LaAlSiO5 (C2/c) / LAK / enthalpy of formation -3.46 eV/atom
monoclinic La3GeS2 (#15) / PET-OMAD-S (machine-learned potential) / enthalpy of formation -1.69 eV/atom
monoclinic MnGeS4 (#12) / rVV10 / enthalpy of formation -0.51 eV/atom
tetragonal SrK2Sb2O7 (#139) / LDA (remark: doubtful: it includes the strain energy of another functional's geometry) / enthalpy of formation -2.12 eV/atom
orthorhombic Sn5Ti3 (#47) / AM05 (remark: doubtful: it includes the strain energy of another functional's geometry) / enthalpy of formation -0.18 eV/atom
rhombohedral ordered RbAu3Sn0.5Ge0.5 (#160) / PBEsol / enthalpy of formation -0.18 eV/atom
monoclinic Sn2La5O12 (#12) / SevenNet-0 (machine-learned potential) / enthalpy of formation -2.88 eV/atom
MoAl5 (R32) / LAK (remark: doubtful: it includes the strain energy of another functional's geometry) / enthalpy of formation -0.27 eV/atom